Computed values

r2SCAN predicts that Eu2AlH6Cl [P-3m1] has a formation energy of -0.70 eV per atom.
r2SCAN predicts that CuBeP [P4/nmm] has a formation energy of -0.22 eV per atom.
HSE06 gives ScAlO₃ (scandium aluminum oxide) [#161] a formation energy of -3.39 eV per atom.
r2SCANh predicts that LiTlS2 [Pna21] has a formation energy of -0.78 eV per atom.
r2SCAN+U predicts that LiFeSiO4 [Pna21] has a formation energy of -2.43 eV per atom.
r2SCAN predicts that intermetallic Li₂PrMg₃Bi₄ [#164] has a formation energy of -0.54 eV per atom.
r2SCAN+rVV10 predicts that (H₃O)Na₂(HF)₂(HF₂)F₂ [#12] has a formation energy of -1.94 eV per atom.
r2SCAN predicts that Rb₂KYF₆ (rubidium potassium yttrium fluoride) [#146] has a formation energy of -3.56 eV per atom.
r2SCANh gives NaZnN [Pmn21] a formation energy of -0.12 eV per atom.
r2SCAN+U gives VO [P-3m1] a formation energy of -2.10 eV per atom. Measurements on VO (cubic, Fm-3m) find a formation enthalpy of -432 kJ/mol.
r2SCAN+rVV10 gives RbZnSb (rubidium zinc antimonide) [#194] a formation energy of -0.49 eV per atom.
r2SCAN+U gives FeThF₆ (iron thorium fluoride) [#2] a formation energy of -3.64 eV per atom.